Calculated properties

[HSE06 ΔSCF on r2SCAN geometries] amorphous InGaZnO₄ quenched at 3 K/ps, Zn atom (neighbours O at 1.90, 1.98 and 2.04 Å; H at 1.74 Å; nearest metal Ga at 2.85 Å; 1.74 Å from the defect) at an O vacancy holding one H (charge +1; as H on metal; the missing O was bonded to 2 In and 1 Zn; nearest metals Zn at 1.8 Å, In at 2.1 Å, In at 2.1 Å, Ga at 3.3 Å and Zn at 3.5 Å) (remark: not checked against measurements; a learned potential made the glass; without the cell's charged background, about 0.2 eV higher per unit of positive charge): Zn 2p binding energy relative to the average for zinc in the defect-free film = 0.73 eV